Simulation summary

Au2Cs4AsP [Amm2] / LDA / calculated minimum direct energy gap 0.769 eV
TiCa2GeO6 [I4/m] / GW (G0W0 from PBEsol) / calculated minimum direct energy gap 5.110 eV / median optical transition energy E_med 10.09 eV
TlK2Br3 [Immm] / HSE06 / calculated minimum direct energy gap 4.497 eV
Be4CsAs3 [P4/mmm] / r2SCAN / calculated minimum direct energy gap 1.135 eV
CSe2 [P4_2/mnm] / DD-PBE0+SOC / calculated minimum direct energy gap 3.617 eV
Ba2PbWO6 [C2/m], on the lattice of Ba2CaWO6 / HSE06 / calculated minimum direct energy gap 2.457 eV
pyrochlore Ta2Ca2O7, uniaxial strain ∥ [111]: +1.6%, transverse dimensions constant / HSE06 / calculated minimum direct energy gap 3.744 eV / hole conductivity effective mass (directional harmonic mean) 1.684 m_0 / total energy per atom referenced to zero strain 3.016 meV per atom / tension-positive uniaxial stress 5.027 GPa
MoS3 [Pnma] / B3LYP / calculated minimum direct energy gap 2.314 eV